Simulation summary

1. HfIrPtZn (space group I-4m2): r²SCAN Hf 5d partial density of states at the Fermi level per eV per Hf atom 0.40, Ir 5d partial density of states at the Fermi level per eV per Ir atom 0.20, Pt 5d partial density of states at the Fermi level per eV per Pt atom 0.11, Zn 3d partial density of states at the Fermi level per eV per Zn atom 0.009